Simulation summary

According to r2SCAN ΔSCF on r2SCAN+rVV10 geometries, a surface Zr atom (bonded to 6 O, and to N of the adsorbate; 1.0 Å below the adsorbate-free surface's top heavy atom) beside the adsorbed product of the step O-H* + Zr(NMe2)4 → O-Zr(NMe2)3* + HNMe2 on monoclinic ZrO₂(001) hydroxylated to 7.5 bridged OH groups/nm² (adsorbed at an areal density of 0.93/nm²) (remark: its lab check passed, but had no case like this; the product may have lower forms; less sure for a transition metal in a compound) has an E_B(Zr 3d5/2) − E_B(substrate Zr 3d5/2) of -0.14 eV, an initial-state part of BE(Zr 3d5/2) − BE(substrate Zr 3d5/2) of -0.15 eV and a screening component of the substrate-referenced zirconium 3d5/2 binding-energy shift of 0.01 eV.